Within rev-vdW-DF2, Ge in place of one Si atom 5.6 Å below the Si-terminated ZrSi2(021) surface (axes c < a < b) (remark: this method missed its lab check on pure metals) is found to have a formation energy of substitutional Ge on the Si site (referenced to the elemental solids) of 0.14 eV.